compound & space group & case & method & remark & result \\
\hline
InGa2AlSb4 & I-42m & neutral In-on-Al antisite, 32-atom cell, from the pure elements & DFT-r2SCAN & - & formation energy 0.2 eV \\
Ti$_5$Si & R32 & (10-10) slab, 8.6 Å thin film & DFT (LDA) & doubtful: it includes the strain energy of another functional's geometry & surface energy 2.3 J/m² \\
L12 GaFe$_3$ & Pm-3m & Mo$_\text{Fe}$, 1 of 24 replaced & DFT-PBEsol & - & lattice constant a 3.608 Å; mean distance from the doped site to its 12 nearest neighbours 2.595 Å; change in volume per atom 0.817 % \\
ReCoSr$_2$O$_6$ & P2$_1$/c & - & DFT-HSE06 & not the ground state; doubtful & theoretical widest gap near the Fermi level 0.718 eV; theoretical gap between filled and empty levels 0.718 eV; largest spin moment on one atom 2.713 μB \\
MnScGe & P4/nmm & (100) slab, 9.5 Å thin film & DFT (LDA) & - & work function 4.2 eV \\
Pd$_3$Hf & Pm-3m & neutral v$_\text{Pd}$, simulation box of 32 atoms & DFT-r2SCAN & doubtful & density of states within about 0.4 eV of the Fermi level 0.382 states/eV per atom \\
Nb$_2$Ti$_2$C$_3$N & R-3m & (11-20) slab, 7.7 Å thin film & HISS & doubtful: it includes the strain energy of another functional's geometry & surface energy 3.5 J/m² \\
BiSr$_3$S$_4$ & I4/mmm & (100) slab, 12.0 Å thin film & MACE-MPA-0 (machine-learned potential) & - & surface energy 0.3 J/m² \\
LuFrSe$_2$ & R-3m & (11-20) slab, 8.2 Å thin film & mBEEF & - & electron affinity 1.9 eV \\
Ru4Pt & P63/mmc & (10-10) surface, 9.4 Å film & r2SCAN+rVV10+SOC & - & work function 5.0 eV \\
CuKTe & - & slab model of the (11-20) surface, film thickness ~11 Å, plane indexed on the ordered lattice, Cs replacing the outermost K atoms & DFT-r2SCAN & - & theoretical band gap 1.7 eV \\
InPt$_4$ & Imma & (001) slab, 20.8 Å thin film & DFT-PBEsol & - & surface energy 1.9 J/m² \\